DFT results

Crystal, Space group, Case, Theory, Result, experimental value
TiCo2AsP, P3m1, 1 + 1 superlattice, DFT (r2SCAN), volumetric mass density 6.604 g/cc; mean NN distance 2.261 Å; cell length a 3.681 Å; unit-cell edge length c 5.820 Å; mean separation ⟨d⟩ between phosphorus and its 4 closest neighbors 2.181 Å; mean separation ⟨d⟩ between arsenic and its 4 closest neighbors 2.258 Å, -
Ag4Si2TeSSe4, Pmc2_1, 2 + 2 superlattice, hybrid DFT (HSE06), onset of the high-absorption region (α ≥ 10/μm) 2.812 eV; optical reflectance for 589 nm light 22.46 %; n at 589 nm 2.797; optical constant k at λ = 589 nm 0.103; n at 193 nm 2.187; optical constant k at λ = 193 nm 1.608, -
CrN, Pnma, -, DFT (r2SCAN), electronic DOS in a window of about ±0.4 eV centered on the Fermi energy 0.627 states/eV per atom, -
SbRh3, Pm-3m, -, hybrid DFT (HSE06), V/N 14.9 Å³/atom, -
Mn4Fe2AlGa, Pmmm, 1 + 1 superlattice, PET-OMat-S (machine-learned potential), formation energy per atom -0.11 eV atom⁻¹, -
zinc-blende BP, F-43m, -, HSE06+BSE, optical reflectance for 589 nm light 27.69 %; n at 589 nm 3.222, "refractive index 3 (at 632.8 nm, 298 K, Brewster angle)"
L12 Ni3Ge, Pm-3m, -, PBEsol+DMFT, largest paramagnetic-state d-shell local moment at long times 0.083 μ_B; maximum equal-time d-shell moment 1.005 μ_B; QP mass enhancement 1.552, -
YZn2AlGa, P4/nmm, 1 + 1 superlattice, DFT (PBEsol), V/N 17.7 Å³/atom, -